DFT results

- Si(100)-(2×1):I with one I per dimer atom, etch step (*Si)2(*SiI)SiI + H(g) → Si-H-Si, with the radical bridging the two atoms whose bond has parted (H• breaking the Si-Si back bond), cell area 1.18 nm²: HSE06-D3(BJ)//r2SCAN+rVV10 (remark: not checked against measurements; includes the strain of a crowded layer) reaction energy (from the separated reactants to the product) -0.86 eV
- tetragonal P42/nmc Hf0.5Zr0.5O2 with Mg and Nb substituting 6.25% and 12.5% of the cations, respectively, σ = 0, single SQS configuration, Hf13Zr13Nb4Mg2O64: r²SCAN (remark: not checked against measurements; the tetragonal cell is distorted, and is tetragonal only on average) computed band gap (counting any defect levels) 3.47 eV
- aqueous reaction H2O + Ge(OH)(OGeOH) → Ge(OH)2 + Ge(OH)2, pure water as a continuum only, non-dissociated solutes at 1 mol/L: PBE0-D3(BJ)/SMD//B3LYP-D4 (remark: checked against only a few measurements) Gibbs energy of reaction at 25 °C -4.6 kJ/mol
- N-adsorbed NiSi(010) (7.1 atoms/nm² on the bare surface, Pnma setting with b shortest), 1.13 nm² supercell: r2SCAN+rVV10 (remark: a rebuilt layer, which a real surface needn't reach; from a provisional projection; the starting surface has a lower form) mean N-Ni ICOHP (added N bonded to 2 Ni and 2 Si) -1.59 eV, mean N-Ni bond order ICOBI (added N bonded to 2 Ni and 2 Si) 0.22, mean N-Si ICOHP (added N bonded to 2 Ni and 2 Si) -8.66 eV, mean N-Si bond order ICOBI (added N bonded to 2 Ni and 2 Si) 0.90
- initial complex of Nb(C2H5)F4 with Zn(C2H5)2 on the gas-phase ligand-exchange pathway to Nb(C2H5)2F3 + Zn(C2H5)F, singlet state: ωB97X-D3(BJ) entropy at 298 K and 1 bar relative to the separated reactants -177.1 J/(mol K), total Hirshfeld charge on the first reactant's atoms -0.02 e
- Ge (space group Fd-3m), Zn on Ge's site at the perfect screw dislocation, Burgers vector 1/2⟨110⟩, line along ⟨110⟩, core structure: glide set, reconstructed with a double period, one defect per 16.1 Å of line: HSE06 on r2SCAN geometries (remark: the same calculation in r2SCAN missed its lab check in Si; an electronic state is unsure) binding energy to the dislocation (positive if they attract, charge -2) 0.40 eV
- adsorbed AlH(CH3)2 on IrAl(110) (mixed Al/Ir termination, 15.6 Ir/nm² preadsorbed), supercell area of 1.02 nm²: rev-vdW-DF2 (remark: a bond is so stretched that an adsorbate may be little more than its pieces; a pose with a barely broken bond is lower; an adsorbed state may be short-lived; it may split as it lands) net Bader charge on the adsorbate 1.00 e, work function change on adsorption -0.68 eV, highest harmonic wavenumber of the adsorbate 3021 cm-1
- TiSi2 (space group Fddd), freestanding 2.98-nm-thick (001)-oriented thin film, a < b < c setting, 14 atomic layers thick, ordered H adlayer of 5.1 atoms/nm² on the top surface, T = 300 K, transport along [1-10], projected onto atomic spheres: r²SCAN share of the ballistic conductance (layer 12 from the top, Ti/Si) 6.4 %, share of the ballistic conductance (layer 13 from the top, Ti/Si) 6.1 %, share of the ballistic conductance (layer 14 from the top, Ti/Si) 10.4 %
- atomic C on a single SnS2 sheet (1T polytype, isolated adatom): r2SCAN+rVV10 (remark: not checked against measurements; one such structure, met by chance) adsorption energy from the free atom, once it has entered or rearranged the surface -4.352 eV
- polar orthorhombic (Pca21) Hf0.25Zr0.75O2 with Ba on 6.25% of the cation sites and compensating vacancies on 3.12% of the O sites, stress-free, one quasi-random Zr23Hf7Ba2O62 cell, uniform polarization reversal with oxygen crossing the cation planes, through Pbcm: LDA (remark: not checked against measurements) switching barrier 119.2 meV per formula unit, energy of the reversed state relative to the start, with the dopants left in place 0.4 meV per formula unit, spontaneous polarization (half the charge switched along c) 59.7 μC/cm²
- amorphous Ga-Zn oxide (Ga:Zn = 1:1), O atom (bonded to 2 Ga and 1 Zn; 3.19 Å from the defect) at interstitial H (charge +1; as a hydroxyl; nearest metals Ga at 2.4 Å, Ga at 2.5 Å, Ga at 2.6 Å, Zn at 2.9 Å and Zn at 3.1 Å): HSE06 on r2SCAN geometries (remark: such values missed their lab check; a learned potential made the glass; includes a lasting rearrangement of the glass; the sign means little, as η is near 1) quadrupole coupling C_Q of ¹⁷O -4.46 MHz
- adsorbed Co monomer at a type-B step (triangular microfacet) on Zr(0001): PBEsol (remark: the same calculation in r2SCAN+rVV10 missed its lab check on metal adatoms; functionals disagree on its spin) adsorption energy at the step's foot, from the free atom (negative if bound) -6.001 eV
- (101) surface of α-cristobalite SiO2 with 4.9 Q³ silanols/nm², band of the Hf-S stretch of SH bonded to Hf (mixed with the torsion of SH bonded to Hf; one mode per cell) at the reacting site after the step O-HfI3* + H2S → O-HfI2(SH)* + HI (earlier: HfI4 binds at O-H and loses I as HI), 1.6 nm² surface cell: PBEsol (remark: not checked against measurements; the product may have lower forms; less sure, as it couples to atoms that were held; rough, from few k-points) infrared intensity (per cell, summed over both in-plane directions) 34 km/mol
- hydroxylated monoclinic HfO2(001) surface (7.6 bridging OH/nm²), C atom (in C7H12HfNO; bonded to 3 H and N; one of 2 alike) of the adsorbed product of the step O-Hf(C5H5)(NMe2)2* + H2O → O-Hf(C5H5)(NMe2)(OH)* + HNMe2 (earlier: HfCp(NMe2)3 binds at O-H and loses NMe2 as HNMe2), 0.95 nm⁻² coverage: r2SCAN ΔSCF on r2SCAN+rVV10 geometries (remark: its lab check passed, but had no case like this; the product may have lower forms) core-level C 1s binding energy (from the vacuum level of the adsorbate-free surface, calibrated to one measured line) 290.37 eV
- hydroxylated hexagonal La2O3(0001) with a surface OH concentration of 10.0 × 10¹⁴ cm⁻², C atom (in C6H17HfN2O; bonded to 3 H and N; one of 2 alike) of the adsorbed product of the step O-Hf(NEtMe)3* + H2O → O-Hf(NEtMe)2(OH)* + HNEtMe (earlier: Hf(NEtMe)4 binds at O-H and loses NEtMe as HNEtMe), 0.83 nm⁻² coverage: r2SCAN ΔSCF on r2SCAN+rVV10 geometries (remark: not checked against measurements; one of several forms of this termination; the surface is metastable, as it has a lower form; the product may have lower forms; a little less sure, as it converged slowly) core-level C 1s binding-energy shift (relative to C bonded to 3 H and N in gaseous Hf(NEtMe)4, a mean over 4 such atoms) -1.50 eV, final-state (screening) part of the C 1s shift (relative to C bonded to 3 H and N in gaseous Hf(NEtMe)4, a mean over 4 such atoms) -0.78 eV
- NH adsorbed on Al/Cu-terminated η2-CuAl(001) (axes b < c < a): optB88-vdW//rev-vdW-DF2 (remark: the same calculation in rev-vdW-DF2 missed its lab check) formation energy (against NH3(g) and H2(g)) -0.52 eV
- amorphous In-Ga-Zn-O (In:Ga:Zn = 2:1:1), O atom (bonded to 1 In, 1 Ga and 1 Zn; to 1 In, 1 Ga and 2 Zn without the defect; 2.63 Å from the defect) at an O vacancy (charge +2; the missing O was bonded to 3 In and 1 Zn; nearest metals In at 2.2 Å, In at 2.4 Å, In at 2.4 Å, Zn at 2.9 Å and Ga at 3.5 Å): r²SCAN (remark: not checked against measurements; a learned potential made the glass; includes a lasting rearrangement of the glass; without the cell's charged background, about 0.2 eV higher per unit of positive charge; with the core hole its sign may differ) initial-state O 1s binding-energy shift (relative to its element's mean in the defect-free film) -0.04 eV, initial-state O 1s binding-energy shift (relative to the same atom without the defect) -0.07 eV
- NaTaO3 in its perovskite form, (110) epitaxial film at a biaxial misfit strain of 0%, P-1 phase, pseudocubic axes chosen so that a ≤ b: PBEsol (remark: the same calculation in PBEsol on the r2SCAN+rVV10 structure missed its lab check) optical permittivity along a 5.26, optical permittivity along b 5.27, optical permittivity along c 5.26
- Ta4N5 (space group I4/m), Ga_Ta defect, chemical potentials bounded by the elemental phases or spontaneous vacancy formation, competing compounds not considered: r²SCAN (remark: not checked against measurements) solution energy (Ta-rich, Ga from bulk Ga) 2.92 eV, solution energy (N-rich, Ga from bulk Ga) 0.96 eV
- reaction Al(C2H5)F2* → AlF2* + C2H5* on Al-terminated D0₂₃-ZrAl3(110): harmonic transition-state theory on rev-vdW-DF2 (remark: this method missed its lab check on barriers) log10 of the forward rate constant in s⁻¹ (200 °C) 7.7, log10 of the forward rate constant in s⁻¹ (300 °C) 8.6, log10 of the forward rate constant in s⁻¹ (400 °C) 9.2, log10 of the backward rate constant in s⁻¹ (300 °C, per site at unit coverages) 11.5, log10 of the reaction probability per collision from the gas (300 °C) 0.0
- Al on In's site near the interface of amorphous Al2O3 on amorphous In3GaZn2O8, 2.3 Å into the amorphous In3GaZn2O8 from interface 1, at a site bonded to 5 O: r²SCAN (remark: one site in one model; the glass itself may hold the carrier; involves a charge at which the stack's own anions bond to each other; the same calculation in HSE06 missed its lab check) transition level above valence band of amorphous In3GaZn2O8 (+2/0) 0.07 eV
- ZrO2:(Si,Sn) in the polar Pca2₁ phase, on 3.12% and 3.12% of cation sites respectively, no applied stress, Zr30SiSnO64 quasirandom supercell (one configuration), homogeneous reversal via polar-spacer layer interchange: HSE06 on r2SCAN+rVV10 geometries computed band gap (at the transition state) 5.47 eV
- Ru(0001) (clean surface), Ta atom (bonded to 4 N, and to Ru of the surface) of intact adsorbed Ta(NtBu)(NEt2)3, 0.63 nm⁻² coverage: r2SCAN ΔSCF on r2SCAN+rVV10 geometries (remark: not checked against measurements; less sure for a transition metal in a compound) core-level Ta 4f7/2 binding-energy shift (relative to Ta bonded to 4 N in gaseous Ta(NtBu)(NEt2)3, after adding the adsorbate-free surface's work function) -0.26 eV, initial-state part of the Ta 4f7/2 shift (relative to Ta bonded to 4 N in gaseous Ta(NtBu)(NEt2)3, after adding the adsorbate-free surface's work function) 2.18 eV, final-state (screening) part of the Ta 4f7/2 shift (relative to Ta bonded to 4 N in gaseous Ta(NtBu)(NEt2)3, after adding the adsorbate-free surface's work function) -2.44 eV
- RhSi (space group P2_13), B20 structure, shear plane (001), shear direction [110], other stress components held at zero: r²SCAN distance between the Rh-Rh neighbours that the load stretches most (at 17.5% shear strain) 3.190 Å, distance between the Rh-Rh neighbours that the load stretches most (at 20.1% shear strain) 3.269 Å, distance between the Rh-Rh neighbours that the load stretches most (at 21% shear strain) 3.306 Å, distance between the Rh-Rh neighbours that the load stretches most (at 21.9% shear strain) 3.355 Å, distance between the Rh-Rh neighbours that the load stretches most (at 22.8% shear strain) 3.407 Å, distance between the Rh-Rh neighbours that the load stretches most (at 24.5% shear strain) 3.527 Å